Task: estimate the r²SCAN result for Nb3Zr3Ge2Si (space group P-62m).
Answer: formation enthalpy -0.5 eV per atom

Q: What does PBEsol give for cubic CaTiO3 (space group Pm-3m)?
A: The formation enthalpy is -3.2 eV per atom.
In experiments on CaTiO3 (Pnma), the formation enthalpy is -1660.6 kJ/mol (298 K).

Task: estimate the HSE06 result for GaPdSc (space group P-62m) (remark: doubtful: it includes the strain energy of another functional's geometry).
Answer: formation enthalpy -1.0 eV per atom

Q: What does LDA give for VFePd4 (space group Cmmm) (remark: doubtful: it includes the strain energy of another functional's geometry)?
A: The formation enthalpy is -0.2 eV per atom.

Q: What does GAM give for In2CN2O2 (space group P63/mmc)?
A: The formation enthalpy is -0.6 eV per atom.

Task: estimate the r²SCAN result for Mn2PbCl6 (space group P-31m).
Answer: formation enthalpy -1.5 eV per atom

Task: estimate the SOGGA result for MnWSe4 (space group C2/m) (remark: doubtful: it includes the strain energy of another functional's geometry).
Answer: formation enthalpy -0.3 eV per atom

Task: estimate the PET-OMat-S (machine-learned potential) result for ZrNi2In3 (space group P6/mmm).
Answer: formation enthalpy 0.0 eV per atom

Task: estimate the r²SCAN result for CoV5 (space group Cmmm).
Answer: formation enthalpy -0.1 eV per atom

Q: What does r²SCAN give for Ga2NiCo4Rh (space group R-3m)?
A: The formation enthalpy is -0.1 eV per atom.

Q: What does r²SCAN give for PtPdFe4B4 (space group P4/m) (FM spin arrangement) (remark: doubtful)?
A: The formation enthalpy is -0.1 eV per atom.

Q: What does PBEsol give for CsHN2MoO9 (space group P21/c)?
A: The formation enthalpy is -1.1 eV per atom.